Calculated properties

PBEsol on HSE06 geometries predicts that fluorine at an interstitial site complexed with boron on the gallium site in wurtzite GaN (charge 0, spin 1/2, about Cs symmetry, nucleus: B with 1 F at 1.38 Å and 3 N at 1.62 to 1.63 Å, part of the defect, 3.38 Å from the atom with the most spin) has a ¹¹B isotropic HFCC of 7.90 MHz, a b(¹¹B) (A∥ = a + 2b) of 2.83 MHz, a boron-11 quadrupole coupling constant (QCC) of 0.71 MHz and a ∫(ρ↑ − ρ↓) dV over the atom's Voronoi cell of 0.013 electrons. PBEsol predicts that a single Co adatom on one pseudomorphic layer of Pt grown on Ir(111) (remark: not checked against measurements; the added element's arrangement is assumed) has a surface migration energy by the hopping mechanism, easiest direction of 0.141 eV. HSE06-D3(BJ)//r2SCAN+rVV10 gives the etch step (*O)3SiF + HF(g) + NH3(g) → (*O)2SiF2 + *OH + NH3(g) (HF breaking the Si-O back bond, with NH3 as the proton's relay) on hydroxylated α-cristobalite SiO2(101) with 4.9 single silanols per nm² (1.63 nm² surface cell) (remark: r2SCAN+rVV10 missed its lab check on barriers; a better way to the gas may need less) an overall barrier including desorption (largest rise from any state to a later one) of 1.78 eV. r2SCAN+rVV10 predicts that an unsupported 6-cation-layer (010) slab cleaved from ferroelectric o-Hf0.5Zr0.5O2 (Pca21) (polar axis c, Hf and Zr in alternate planes, 2×1 cell, bare, doped with 1 Sr for Hf and 1 O vacancy per 53 Å² cell, dopants in the outermost cation layer) (remark: not checked against measurements) has a dopant formation energy with rock-salt SrO as source and monoclinic HfO2 as sink of -1.302 eV per Sr and a change in vacuum-level offset upon doping (face nearer the dopants minus far face) of -1.51 eV.